formula; space group; case; functional; result
tetragonal cadmium tin zinc telluride CdSnZn2Te4; I-4; -; TASK; reciprocal of the direction-averaged inverse hole effective mass 0.508 mₑ
Ruddlesden-Popper Ba2ZrO4; I4/mmm; +3% uniaxial strain along [001], other dimensions held; LDA; calculated E_gap 3.2 eV